Simulation summary

PBE0-D3(BJ) run on gas-phase reaction SnCl3(NiPr2) → SnCl3(NHiPr) + propene finished: magnitude of the imaginary vibrational frequency at the first-order saddle point = 1305 cm⁻¹, RTS(C-H) for bond breaking = 1.638 Å, RTS(N-C) for bond breaking = 1.575 Å, internuclear distance of the partially formed N-H bond in the activated complex = 1.161 Å